DFT results

Formula & Symmetry & System & Method & Remark & Result \\
\hline
Fe$_2$ZrGe & Fm$\bar{3}$m, cubic & - & DFT (r2SCAN) & - & hole mass (harmonic mean over directions) 0.368 m_e; shear modulus (Hill average) 116.6 GPa; Young's modulus (Hill average) 294.3 GPa; elastic constant C11 373.5 GPa; elastic constant C12 122.5 GPa \\
InScY$_6$N$_8$ & C2/m, monoclinic & - & DFT (r2SCAN) & - & electron effective mass 0.29 electron masses \\
Pb$_4$Au$_3$Ba$_2$As & P$\bar{4}$m2, tetragonal & - & hybrid DFT (HSE06) & - & formation energy -0.5 eV per atom \\
Co$_4$PtMn & Cmmm, orthorhombic & - & DFT-PBEsol & - & formation energy 0.0 eV per atom \\
ordered Ta$_{0.5}$Nb$_{0.5}$As & Imm2, orthorhombic & -1.2% biaxial strain in the (001) plane & PET-OMat-S (machine-learned potential) & without LO-TO splitting & highest zone-center phonon 278 cm⁻¹ \\
InScY$_2$Sb$_4$ & I$\bar{4}$m2, tetragonal & - & PET-MAD-S 1.6 (machine-learned potential) & - & volume 29 Å³ per atom \\
TiCsSe$_2$ & C2/c, monoclinic & -2% biaxial strain in the (100) plane & hybrid DFT (HSE06) & - & longest distance from Cs to its first shell of neighbours 3.963 Å; strain normal to the (100) plane 1.791 % \\
delafossite CuScO$_2$ & R$\bar{3}$m, rhombohedral & +1.5% biaxial strain in the (0001) plane & DFT-PBEsol & - & electron effective mass 0.68 electron masses \\